DFT results

r²SCAN run on zinc-blende Si0.5Ge0.5 (space group F-43m), (P_{Ge} + O_{i}) complex, an ordered alloy, charge -1, C2v symmetry, local vibrational mode: the 3rd highest of 8 finished: kinetic energy distribution (KED) fraction for the P atom in the defect = 0.43, fraction of the mode's kinetic energy on a Si atom 2.28 Å from the defect's P atom (larger fraction of 2 such atoms) = 0.18, kinetic energy fraction of the mode localized on the smaller contributor of the 2 Si neighbors at 2.28 Å from the defect P = 0.18, fraction of the mode's kinetic energy on a Si atom 1.72 Å from the defect's O atom (larger fraction of 2 such atoms) = 0.07, kinetic energy fraction of the mode localized on the smaller contributor of the 2 Si neighbors at 1.72 Å from the defect O = 0.07, angular deviation from ⟨110⟩ of the motion of the phosphorus atom in the defect = 0 °
r²SCAN run on zinc-blende indium(III) phosphide, (P_{In} + P_{In}) complex, charge -2, C1 symmetry, local vibrational mode: the 8th highest of 10 found about its light atoms, mostly of atoms other than the defect's P and P, in a phonon gap (remark: further local modes may be missing) finished: fractional contribution to the mode kinetic energy from one P neighbor 2.23 Å from the defect's P = 0.03, kinetic energy fraction of the mode localized on an In atom near the defect = 0.03
r²SCAN run on 4H-SiC (space group P63mc), Al on Si's site next to interstitial C, 4H polytype, charge +3, Cs symmetry, local vibrational mode: the 7th highest of 7 found about its light atoms, shared by the defect's Al and C, in a phonon gap (remark: further local modes may be missing) finished: kinetic energy distribution (KED) fraction for the C atom in the defect = 0.39, kinetic energy fraction of the mode localized on a C neighbor at 2.12 Å from the defect Al = 0.23, kinetic energy distribution (KED) fraction for the Al atom in the defect = 0.18, fractional contribution to the mode kinetic energy from one C neighbor 1.32 Å from the defect's C = 0.03, angle of the mode eigenvector to the crystallographic c axis at the defect's carbon atom = 50 °
r²SCAN run on HfZrO4 (space group Pc), interstitial O next to interstitial O, polar orthorhombic phase, Hf and Zr in alternate (001) planes, charge 0, at a 3-fold site of O, C1 symmetry, local vibrational mode: the 2nd highest of 2, mainly a stretch of O-O (remark: the structure may be metastable in r2SCAN) finished: normalised kinetic energy distribution (KED) weight in the mode for a neighbouring O atom 1.46 Å away from the defect's O = 0.55, fraction of the mode's kinetic energy on the other of the two defect O atoms = 0.42
r²SCAN run on zincite (zinc(II) oxide), point defect Al_{Zn}, charge +1, C3v symmetry, local vibrational mode: the 4th highest of 5, 2-fold degenerate, in a phonon gap finished: modal KE fraction (nearby Zn, 2nd highest value of 4) = 0.04, fraction of the mode's kinetic energy on a nearby Zn atom (3rd largest contribution among 4 such atoms) = 0.03, squared amplitude of the normalised mass-weighted eigenvector on a nearby Zn atom (4th largest value among 4 such atoms) = 0.03
r²SCAN run on α-gallium(III) nitride, (Zn_{Ga} + F_{i}) complex, charge -1, Cs symmetry, local vibrational mode: the 3rd highest of 6, mostly of atoms other than the defect's F (remark: may lie within the host's longitudinal optical band) finished: fractional contribution to the mode's kinetic energy from the larger contributor of 2 nitrogen atoms 2.40 Å from the defect's fluorine = 0.27, kinetic energy distribution (KED) fraction for the more weakly contributing of 2 N atoms located 2.40 Å from the defect F = 0.20, fractional contribution to the mode's kinetic energy from the larger contributor of 2 nitrogen atoms 2.48 Å from the defect's fluorine = 0.18, kinetic energy distribution (KED) fraction for the more weakly contributing of 2 N atoms located 2.48 Å from the defect F = 0.07, kinetic energy distribution (KED) fraction for the F atom in the defect = 0.03
r²SCAN run on zinc-blende gallium(III) arsenide, (Se_{As} + H_{i}) complex, charge 0, C3v symmetry, local vibrational mode: the highest of 2, mainly a stretch of Ga-H finished: kinetic energy distribution (KED) fraction for the H atom in the defect = 0.99, angular deviation from ⟨111⟩ of the motion of the hydrogen atom in the defect = 0 °
r²SCAN run on 2H-MoS2 (space group P63/mmc), N on S's site next to a vacancy of S, 2H polytype, at the measured lattice, charge 0, Cs but nearly C3v symmetry, local vibrational mode: the 2nd highest of 3 finished: kinetic energy distribution (KED) fraction for the N atom in the defect = 0.92, kinetic energy fraction of the mode localized on a Mo neighbor at 1.93 Å from the defect N = 0.05, angle of the mode eigenvector to the crystallographic c axis at the defect's nitrogen atom = 87 °
r²SCAN run on diamond-cubic Ge (space group Fd-3m), C on Ge's site next to S on Ge's site, at the measured lattice, charge +1, C3v symmetry, local vibrational mode: the 2nd highest of 2 finished: kinetic energy distribution (KED) fraction for the C atom in the defect = 0.82, kinetic energy fraction of the mode localised on the largest contributor of the 3 Ge neighbours at 2.00 Å from the defect C = 0.04, squared amplitude of the normalized mass-weighted eigenvector on a Ge atom 2.00 Å from the defect C, 2nd largest of 3 such values = 0.04, squared amplitude of the normalised mass-weighted eigenvector on a Ge atom 2.00 Å from the defect C, 3rd largest of 3 such values = 0.04, angular deviation from ⟨111⟩ of the motion of the carbon atom in the defect = 0 °
r²SCAN run on β-gallium(III) oxide (space group C2/m), (S_{O} + O_{i}) complex, charge 0, at a 3-fold site of O, Cs symmetry, local vibrational mode: the only one, shared by the defect's O and S finished: kinetic energy distribution (KED) fraction for the O atom in the defect = 0.69, kinetic energy distribution (KED) fraction for the S atom in the defect = 0.25